Simulation summary

formula & symmetry & case & functional & density of states within about 0.4 eV of the Fermi level [states/eV per atom] & energy relative to the unstrained cell [meV/atom] & uniaxial stress, positive in tension [GPa] \\
\hline
NbSe$_{2}$ & P6$_{3}$mc, hexagonal & ε_[11$\bar{2}$0] = +1%, uniaxial & GFN1-xTB (tight binding) & 1.122 & 0.431 & 0.625 \\